Crystal & Symmetry & Case & experiment & Functional & Remark & Result \\
\hline
In₂Al₂PAs₃ & Cmm2 & ε_biax = -1.5% in the (001) plane & - & HSE03 & - & computed smallest valence-to-conduction band gap at the same k-point 1.569 eV \\
LaAlSiO & P6₃mc & at a pressure of 7.5 GPa & - & HSE06 & - & a-axis lattice constant 4.034 Å; lattice parameter c 10.40 Å; volumetric mass density 4.757 g/cm³; average nearest-neighbor distance ⟨dNN⟩ 2.115 Å; shortest center-to-vertex distance in the Al coordination polyhedron 1.801 Å; distance from aluminum to the furthest atom in its first coordination sphere 1.801 Å \\
CaV₃O₆ & R3m & - & - & r²SCAN & - & computed gap between occupied and unoccupied bands at the sampled k-points (may overestimate the band gap, reported as 0 below 0.1 eV) 0.00 eV \\
ScI₃ & P6₃/m & initial space group P63/m & - & r2SCAN+D3(BJ)+SOC & - & average volume per atom 41.9 A^3/atom \\
VCrMnGe & F-43m & -3.6% uniaxial strain along [110], other dimensions held & - & WC & doubtful: differences from other cells or methods may come from unequal k-meshes, smearings or other settings & spin polarisation in the vicinity of the Fermi level -44.21 %; maximum site-projected spin moment 1.105 μ_B; MAE per atom (> 0 for easy axis) -0.003 meV/atom; magnetocrystalline anisotropy energy per unit volume (positive values favor an easy axis) -0.039 MJ/m³ \\
Li3TaO4 & I-43m & - & - & HSE06 & - & incompressibility 106 GPa \\
Zr₄GaPbC₂ & P-6m2 & - & - & PBEsol & - & average volume per atom 17.4 A^3/atom \\
MgPt₂Al & P4/mmm & -0.5% [001] uniaxial strain & - & LDA & - & computed band-gap energy 0.00 eV \\
TiSi₃O₈ & P2/m & ε_biax = +0.5% in the (001) plane & - & revTPSS & - & reciprocal of the direction-averaged inverse hole effective mass 1.516 m₀; E(ε) − E(0) 0.485 meV/atom; mean biaxial stress (tension positive) 2.372 GPa \\
Ag₂CoSiTe₄ & I-42m & - & - & PBEsol+DMFT & - & computed band-gap energy 0.00 eV \\
SrCdH4F8 & F222 & - & - & LAK & doubtful: it includes the strain energy of another functional's geometry & formation energy -2.48 eV/atom \\
SnSi4O9 & C2 & at 6 GPa & - & GW (G₀W₀@r2SCAN) & - & computed smallest valence-to-conduction band gap at the same k-point 5.392 eV \\
Ti₄FeAl₅ & P4/mmm & - & - & PBEsol & - & a-axis lattice constant 2.817 Å; lattice parameter c 18.81 Å; volumetric mass density 4.253 g/cm³; average nearest-neighbor distance ⟨dNN⟩ 2.698 Å \\
GeSe₂ & P-3m1 & - & GeSe2 (amorphous): density = 4.22 g/cm³ & r2SCAN+rVV10 & - & volumetric mass density 5.548 g/cm³; average nearest-neighbor distance ⟨dNN⟩ 2.558 Å; a-axis lattice constant 3.598 Å; lattice parameter c 6.156 Å; shortest Ge–X distance (X any atom) 2.558 Å \\
Pb₃Sb₂O₈ & C2/m & - & - & r2SCAN+rVV10 & - & reciprocal of the direction-averaged inverse hole effective mass 1.381 m₀ \\
Ca₂MgNi₄In₃ & P-4m2 & - & - & SevenNet-0 (machine-learned potential) & doubtful: it relaxed to a cell whose proportions differ from the given one's by over 8% & lowest zone-center optical phonon frequency (negative if imaginary) -40.87 cm⁻¹ \\
Hf₂ZrTiSe₈ & C2/m & - & - & vdW-DF-cx & - & density of states N(E) averaged over approximately EF ± 0.4 eV 0.183 states/eV per atom \\
Ge3Si2C & P3m1 & - & - & rMS-RPBEl & - & density of states N(E) averaged over approximately EF ± 0.4 eV 0.111 states/eV per atom \\
Y3NiCd2 & P-3m1 & on the lattice of Y3PtCd2 & - & PBEsol & - & density of states N(E) averaged over approximately EF ± 0.2 eV 0.663 states/eV per atom \\
Mg₈TiSi₃Se₁₆ & Pm & - & - & WC & doubtful: it includes the strain energy of another functional's geometry & formation energy -1.00 eV/atom \\
NiSnN₂ & I-42d & - & - & MACE-MPA-0 (machine-learned potential) & - & formation energy 0.39 eV/atom \\
In₄GaScAs₆ & Pmm2 & - & - & vdW-DF & - & reciprocal of the direction-averaged inverse hole effective mass 0.247 m₀ \\
Ag₂CaCl₄ & C2/m & in the Ag₂CaBr₄ lattice & - & HSE06 & - & computed band-gap energy 3.78 eV \\
Rh₂AlInO₈ & P-1 & - & - & PET-OMat-S (machine-learned potential) & without LO-TO splitting & highest Γ-point phonon frequency 687 cm⁻¹ \\